Calculated properties

compound & system & theory & remark & bond length C-H [Å] & bond length C-C (to the adsorbate) [Å] \\
\hline
amorphous SiO2 with 4.1 Si-CH3 per nm² & surface C atom (bonded to 3 H, and to C of the adsorbate; 1.6 Å below the adsorbate-free surface's top heavy atom) beside reacted MeCHO (turned into C3H7O (with CH3 from the slab, on Si)), coverage 0.69 per nm² & r2SCAN+rVV10 & one small patch, and a learned potential made the glass; other products may be lower & 1.09 & 1.52 \\